Computed values

compound  space group  theory  remark  result
CuMoF6  P-1  r²SCAN+U  -  ∂E_g/∂p -4.5 meV/GPa; calculated volume deformation potential of the band gap a_V 0.12 eV; calculated logarithmic volume derivative of the minimum direct bandgap -0.19 eV; relative change in magnetic moment per unit volumetric strain, (dM/M)/(dV/V) 0.00; K 26.7 GPa
C13H17ClN2O  P-1  r²SCAN+rVV10  -  ∂E_g/∂p -44.2 meV/GPa; calculated volume deformation potential of the band gap a_V 0.56 eV; calculated logarithmic volume derivative of the minimum direct bandgap 0.59 eV; K 12.7 GPa
LuMnO3  P63cm  r²SCAN+U  -  ∂E_g/∂p 10.3 meV/GPa; calculated volume deformation potential of the band gap a_V -1.78 eV; calculated logarithmic volume derivative of the minimum direct bandgap -1.78 eV; relative change in magnetic moment per unit volumetric strain, (dM/M)/(dV/V) 0.30; K 172 GPa
Sr7Mn4O12  P21/c  r²SCAN+U  -  ∂E_g/∂p 8.7 meV/GPa; calculated volume deformation potential of the band gap a_V -0.76 eV; calculated logarithmic volume derivative of the minimum direct bandgap -0.91 eV; relative change in magnetic moment per unit volumetric strain, (dM/M)/(dV/V) 0.21; K 87.8 GPa
C12H10Cl2N2Zn  P-1  r²SCAN+rVV10  -  ∂E_g/∂p -178 meV/GPa; calculated volume deformation potential of the band gap a_V 2.30 eV; calculated logarithmic volume derivative of the minimum direct bandgap 1.73 eV; K 12.9 GPa
N4O3Si3Y2 melilite  -  DFT-r2SCAN  -  ∂E_g/∂p 8.7 meV/GPa; calculated volume deformation potential of the band gap a_V -1.49 eV; calculated logarithmic volume derivative of the minimum direct bandgap -2.11 eV; K 170 GPa
KCuO2  Cmcm  DFT-r2SCAN  -  ∂E_g/∂p 3.1 meV/GPa; calculated volume deformation potential of the band gap a_V -0.09 eV; calculated logarithmic volume derivative of the minimum direct bandgap -0.10 eV; K 28.3 GPa
MgIn2N2  R-3m  DFT-r2SCAN  -  ∂E_g/∂p 43.5 meV/GPa; calculated volume deformation potential of the band gap a_V -4.99 eV; calculated logarithmic volume derivative of the minimum direct bandgap -5.48 eV; K 115 GPa
tetragonal BiLaOS2  -  r²SCAN+rVV10  -  ∂E_g/∂p -24.9 meV/GPa; calculated volume deformation potential of the band gap a_V 1.60 eV; calculated logarithmic volume derivative of the minimum direct bandgap 1.58 eV; K 64.1 GPa
Sr2CaAl2As4 (strontium calcium aluminum arsenide)  C2/m  r²SCAN+rVV10  -  ∂E_g/∂p -47.1 meV/GPa; calculated volume deformation potential of the band gap a_V 2.32 eV; calculated logarithmic volume derivative of the minimum direct bandgap 2.21 eV; K 49.3 GPa
ClInO3Ra2  P4/nmm  DFT-r2SCAN  -  ∂E_g/∂p 55.7 meV/GPa; calculated volume deformation potential of the band gap a_V -3.61 eV; calculated logarithmic volume derivative of the minimum direct bandgap -4.46 eV; K 64.8 GPa
KNd(CO3)2  Pmn21  DFT-r2SCAN  4f levels left out  ∂E_g/∂p 23.1 meV/GPa; calculated volume deformation potential of the band gap a_V -1.29 eV; calculated logarithmic volume derivative of the minimum direct bandgap -1.04 eV; K 56.1 GPa
BiZn2ScO6  R3  DFT-r2SCAN  -  ∂E_g/∂p 18.6 meV/GPa; calculated volume deformation potential of the band gap a_V -3.08 eV; calculated logarithmic volume derivative of the minimum direct bandgap -3.08 eV; K 166 GPa
CrO6TeY  P-31c  r²SCAN+U  -  ∂E_g/∂p 20.7 meV/GPa; calculated volume deformation potential of the band gap a_V -3.25 eV; calculated logarithmic volume derivative of the minimum direct bandgap -1.62 eV; relative change in magnetic moment per unit volumetric strain, (dM/M)/(dV/V) 0.12; K 157 GPa
lithium hexafluorotantalate  R-3  DFT-r2SCAN  -  ∂E_g/∂p 60.2 meV/GPa; calculated volume deformation potential of the band gap a_V -0.57 eV; calculated logarithmic volume derivative of the minimum direct bandgap -0.57 eV; K 9.5 GPa
CuO8S2Sn  P-1  DFT-r2SCAN  -  ∂E_g/∂p -62.6 meV/GPa; calculated volume deformation potential of the band gap a_V 3.39 eV; calculated logarithmic volume derivative of the minimum direct bandgap 3.24 eV; relative change in magnetic moment per unit volumetric strain, (dM/M)/(dV/V) 0.08; K 54.1 GPa
Nb2Co2InSb (niobium cobalt indium antimonide)  I-42d  DFT-r2SCAN  -  ∂E_g/∂p 3.2 meV/GPa; calculated volume deformation potential of the band gap a_V -0.53 eV; calculated logarithmic volume derivative of the minimum direct bandgap -0.53 eV; K 167 GPa
Y2MgVO6  C2/m  r²SCAN+U  -  ∂E_g/∂p -7.7 meV/GPa; calculated volume deformation potential of the band gap a_V 1.19 eV; calculated logarithmic volume derivative of the minimum direct bandgap 1.33 eV; relative change in magnetic moment per unit volumetric strain, (dM/M)/(dV/V) 0.38; K 155 GPa
thortveitite-type manganese pyrovanadate  -  r²SCAN+U  -  ∂E_g/∂p -101 meV/GPa; calculated volume deformation potential of the band gap a_V 9.51 eV; calculated logarithmic volume derivative of the minimum direct bandgap 9.72 eV; relative change in magnetic moment per unit volumetric strain, (dM/M)/(dV/V) -0.12; K 93.8 GPa
MgZnSnO4 (magnesium zinc tin oxide)  Imma  DFT-r2SCAN  -  ∂E_g/∂p 32.9 meV/GPa; calculated volume deformation potential of the band gap a_V -5.07 eV; calculated logarithmic volume derivative of the minimum direct bandgap -4.94 eV; K 154 GPa
C4H10Hg2O6P2  P2_1/c  r²SCAN+rVV10  -  ∂E_g/∂p 37.6 meV/GPa; calculated volume deformation potential of the band gap a_V -1.10 eV; calculated logarithmic volume derivative of the minimum direct bandgap -0.62 eV; K 29.2 GPa
AsGdTe  Pnma  r²SCAN+rVV10  -  ∂E_g/∂p -0.5 meV/GPa; calculated volume deformation potential of the band gap a_V 0.03 eV; calculated logarithmic volume derivative of the minimum direct bandgap -0.40 eV; relative change in magnetic moment per unit volumetric strain, (dM/M)/(dV/V) 0.02; K 69.7 GPa
BaYAlSe4 (barium yttrium aluminum selenide)  P2_1/m  r²SCAN+rVV10  -  ∂E_g/∂p -58.9 meV/GPa; calculated volume deformation potential of the band gap a_V 2.29 eV; calculated logarithmic volume derivative of the minimum direct bandgap 0.67 eV; K 39.0 GPa
Mg2TaMoO6  P21/m  r²SCAN+U  -  ∂E_g/∂p -11.8 meV/GPa; calculated volume deformation potential of the band gap a_V 2.16 eV; calculated logarithmic volume derivative of the minimum direct bandgap 1.87 eV; relative change in magnetic moment per unit volumetric strain, (dM/M)/(dV/V) 0.19; K 183 GPa
Ba6BiP3 (barium bismuth phosphide)  P2_1/m  r²SCAN+rVV10  -  ∂E_g/∂p -62.5 meV/GPa; calculated volume deformation potential of the band gap a_V 1.81 eV; calculated logarithmic volume derivative of the minimum direct bandgap 1.81 eV; K 28.9 GPa
CrGa2O8Sb  Cmmm  r²SCAN+U  -  ∂E_g/∂p 11.0 meV/GPa; calculated volume deformation potential of the band gap a_V -2.39 eV; calculated logarithmic volume derivative of the minimum direct bandgap -3.21 eV; relative change in magnetic moment per unit volumetric strain, (dM/M)/(dV/V) 1.82; K 216 GPa
ErAl3C3 (erbium aluminum carbide)  P6_3/mmc  DFT-r2SCAN  4f levels left out  ∂E_g/∂p -10.3 meV/GPa; calculated volume deformation potential of the band gap a_V 1.76 eV; calculated logarithmic volume derivative of the minimum direct bandgap 1.83 eV; K 171 GPa
InGeS3  P-31m  r²SCAN+rVV10  -  ∂E_g/∂p -54.4 meV/GPa; calculated volume deformation potential of the band gap a_V 1.47 eV; calculated logarithmic volume derivative of the minimum direct bandgap -0.99 eV; K 26.9 GPa
Na3AgO2 (sodium silver oxide)  Ibam  DFT-r2SCAN  -  ∂E_g/∂p 20.0 meV/GPa; calculated volume deformation potential of the band gap a_V -1.17 eV; calculated logarithmic volume derivative of the minimum direct bandgap -1.12 eV; K 58.3 GPa
NiRuS4 (nickel ruthenium sulfide)  P2_1/c  DFT-r2SCAN  -  ∂E_g/∂p -19.3 meV/GPa; calculated volume deformation potential of the band gap a_V 2.51 eV; calculated logarithmic volume derivative of the minimum direct bandgap 2.08 eV; relative change in magnetic moment per unit volumetric strain, (dM/M)/(dV/V) 0.49; K 130 GPa
AtBa2Bi  R-3m  r²SCAN+rVV10  -  ∂E_g/∂p -120 meV/GPa; calculated volume deformation potential of the band gap a_V 2.60 eV; calculated logarithmic volume derivative of the minimum direct bandgap 2.44 eV; K 21.6 GPa
perovskite lanthanum rhodate  -  DFT-r2SCAN  -  ∂E_g/∂p 10.6 meV/GPa; calculated volume deformation potential of the band gap a_V -2.01 eV; calculated logarithmic volume derivative of the minimum direct bandgap -2.01 eV; K 191 GPa